With PBE, we obtain for monoclinic Al2B4P5N (No. 8) an average Al nearest-neighbor distance of 1.946 Å and an average B nearest-neighbor distance of 1.779 Å.
Calculations on orthorhombic GaAl2BNP3 (No. 38) with PBEsol yield an average Al nearest-neighbor distance of 1.900 Å.
With r2SCAN, we obtain for Al6NP2As3 (Cm) an average Al nearest-neighbor distance of 2.169 Å.